DFT results

Calculations on the reaction O-H* + SiH3(NSi2H6) → O-SiH2(NSi2H6)* + H2 (first ligand exchange) on SiO2(101) (α-cristobalite, 4.9 single silanols/nm²) (in-plane supercell area of 1.63 nm²) with transition-state theory on HSE06-D3(BJ)//r²SCAN+rVV10 with a ωB97M-V cluster correction (remark: r2SCAN+rVV10 missed its lab check on barriers) yield a base-10 logarithm of the forward reaction rate (s⁻¹ per vacant site) for the gaseous reactant at 1 Torr and 100 °C of -12.5, a base-10 logarithm of the forward reaction rate (s⁻¹ per vacant site) for the gaseous reactant at 1 Torr and 200 °C of -10.0, a base-10 logarithm of the forward reaction rate (s⁻¹ per vacant site) for the gaseous reactant at 1 Torr and 300 °C of -8.3, a base-10 logarithm of the forward reaction rate (s⁻¹ per vacant site) for the gaseous reactant at 1 Torr and 400 °C of -7.1, a base-10 log of the elementary-step rate constant, in s⁻¹, from the adsorbed initial state at 100 °C of -8.6 and a base-10 log of the elementary-step rate constant, in s⁻¹, from the adsorbed initial state at 200 °C of -4.5.

With transition-state theory on RPBE//r²SCAN+rVV10, we obtain for the reaction Si2H6(g) → SiH3* + SiH3* (dissociative adsorption) at the two atoms of one dimer (bare Si and bare Si) on otherwise Cl-terminated Si(001)-(2×1) (A = 2.36 nm² per surface cell) (remark: r2SCAN+rVV10 missed its lab check on barriers) a log₁₀ of the rate of crossing the barrier from the gas, per free site, in s⁻¹, at p = 1 Torr and T = 400 °C of -5.6, a log₁₀ of the rate of crossing the barrier from the gas, per free site, in s⁻¹, at p = 1 Torr and T = 600 °C of -3.9, a log₁₀ of the rate of crossing the barrier from the gas, per free site, in s⁻¹, at p = 1 Torr and T = 800 °C of -2.8 and a log₁₀ of the rate of crossing the barrier from the gas, per free site, in s⁻¹, at p = 1 Torr and T = 1000 °C of -2.0.

With transition-state theory on HSE06-D3(BJ)//r²SCAN+rVV10, we obtain for the etch step (*Ge)(*Si)GeCl2 + HCl(g) → (*Si)GeCl3 + *GeH (HCl breaking the Ge-Ge back bond; once the site has reacted with 1 HCl) on Si0.5Ge0.5(100)-(2×1), with one Cl on each dimer atom (at the Ge that starts bonded to Cl at 2.17, Cl at 2.18, Si at 2.41 and Ge at 2.45 Å, whose 2.45 Å bond breaks, 1.22 nm² cell) (remark: r2SCAN+rVV10 missed its lab check on barriers; includes the strain of a crowded layer; one random arrangement of the alloy) a base-10 logarithm of the reaction rate in s⁻¹ per unoccupied site, starting from the gaseous reactant at 1 Torr and 25 °C of -26.5, a base-10 logarithm of the reaction rate in s⁻¹ per unoccupied site, starting from the gaseous reactant at 1 Torr and 250 °C of -14.0, a base-10 logarithm of the reaction rate in s⁻¹ per unoccupied site, starting from the gaseous reactant at 1 Torr and 600 °C of -7.3, a log base 10 of the per-second reaction rate constant of the adsorbed species at 25 °C of -20.5 and a log base 10 of the per-second reaction rate constant of the adsorbed species at 250 °C of -7.0.